NbReSeTe3 in P3m1 was studied in rVV10, where its computed electronic band gap equals 0.00 eV. monoclinic NaSe2F2 in #12 was studied in HSE06 (remark: without LO-TO splitting), where its highest-frequency Γ mode without LO–TO splitting equals 420 cm-1. trigonal Cu2CaS2 in #164 was studied in HSE06, where its computed electronic band gap equals 2.38 eV. tetragonal GaCuI4 in #82 (at 1.5 GPa) was studied in PBEsol, where its computed electronic band gap equals 1.37 eV. Within PET-OMAD-S (machine-learned potential), Be2PN3 in Cmc21 is found to have a compression modulus of 220 GPa. BaTe in P63/mmc was studied in r2SCAN (remark: without LO-TO splitting), where its highest-frequency Γ mode without LO–TO splitting equals 117 cm-1. trigonal TlCaSbBr6 in #149 was studied in PBEsol, where its elastic tensor component C33 equals 13.72 GPa, its elastic tensor component C44 equals 6.78 GPa, its highest Γ-point phonon frequency of the simulation cell equals 203.9 cm-1, its Hill-averaged Poisson ratio equals 0.346, its longitudinal sound velocity v_l (polycrystalline) equals 2.231 km s⁻¹ and its isotropic aggregate V_S equals 1.081 km s⁻¹. Within TASK, Rb2HfBrI5 in I4mm (remark: doubtful) is found to have a harmonic average of the effective mass of holes over crystal directions of 0.891 m_0. tetragonal CuRhScSi2 in #119 was studied in HSE06 (remark: doubtful: it includes the strain energy of another functional's geometry), where its ΔE_f equals -0.81 eV/atom. Within LDA, orthorhombic Sc4Se3SCl4 in #42 (-2% biaxial strain in the (001) plane) is found to have an E_strain of 8.708 meV atom⁻¹ and a mean in-plane normal stress in the tension-positive convention of -3.186 GPa. Within PET-OMat-S (machine-learned potential), orthorhombic Ru5Ta in #65 is found to have a shear modulus (VRH average) of 118.2 GPa, a Young's modulus (Voigt–Reuss–Hill average) of 308.8 GPa, a Hill-averaged Poisson ratio of 0.306, a longitudinal sound velocity v_l (polycrystalline) of 5.691 km s⁻¹, an isotropic aggregate V_S of 3.008 km s⁻¹ and a Debye temperature derived from elastic moduli of 410.2 K. Within PBEsol, BaRu2BP in I4mm is found to have an elastic tensor component C33 of 108.2 GPa, an elastic tensor component C44 of 29.79 GPa, a Drude ħω_p (rms average over x, y and z) of 2.719 eV, a bare in-plane plasma frequency ω_p,ab of 2.964 eV, a Drude plasma energy ħω_p along the c axis of 2.147 eV and a ρ_0λ averaged over transport directions of 34.10 10⁻¹⁶ Ω m². tetragonal TiNaRb2OF5 in #107 was studied in PBEsol+DMFT, where its max. long-lived d moment (PM state) equals 0.021 μ_B and its maximum short-time (τ = 0) d-shell moment equals 1.105 μ_B. hexagonal Pd5Co in #189 was studied in HSE06 (remark: doubtful: the run may have ended in a false, metastable or unconverged electronic or spin state), where its volume equals 14.7 Å^3/atom. orthorhombic NbTa2Si in #40 (+1% biaxial strain in the (010) plane, other dimensions held) was studied in HSE03+SOC, where its average DOS within approximately ±0.2 eV of the Fermi level equals 0.870 states/eV per atom, its E_strain equals 4.492 meV atom⁻¹ and its mean in-plane normal stress in the tension-positive convention equals 4.309 GPa. Within PBEsol, orthorhombic GeSSe in #24 is found to have a conduction-band effective mass of 0.51 m_0. Within r²SCAN+D3(BJ), tetragonal GaAcSrO4 in #107 is found to have a static dielectric constant κ of 20.6. monoclinic Pb5SrTe6 in #12 (at 1.5 GPa) was studied in PBEsol, where its minimum optical phonon frequency ω_min at the Γ point (imaginary modes negative) equals 34.42 cm-1. tetragonal ZnPd3Fe2 in #123 was studied in PBEsol+DMFT, where its max. long-lived d moment (PM state) equals 2.818 μ_B and its maximum short-time (τ = 0) d-shell moment equals 2.943 μ_B. Within r²SCAN+rVV10, orthorhombic Ni5Ta in #65 (-0.75% biaxial strain in the (001) plane) is found to have an average DOS within approximately ±0.2 eV of the Fermi level of 0.780 states/eV per atom, an E_strain of 1.295 meV atom⁻¹ and a mean in-plane normal stress in the tension-positive convention of -2.395 GPa. tetragonal AlCo2FeC in #123 (-1% biaxial strain in the (100) plane) was studied in WC, where its average DOS within approximately ±0.2 eV of the Fermi level equals 0.733 states/eV per atom, its spin polarization P close to the Fermi level equals -36.24 % and its maximum spin magnetic moment on a single atom equals 0.515 μ_B. tetragonal AlCa3N3 in #123 (+2% uniaxial strain along [001]) was studied in WC, where its average DOS within approximately ±0.2 eV of the Fermi level equals 0.396 states/eV per atom, its E_strain equals 2.374 meV atom⁻¹ and its σ (uniaxial, tension positive) equals 2.260 GPa. Sc3InS6 in R3 was studied in r2SCAN, where its conduction-band effective mass equals 0.77 m_0. tetragonal InCaN in #129 was studied in HSE06, where its average DOS within approximately ±0.2 eV of the Fermi level equals 0.100 states/eV per atom.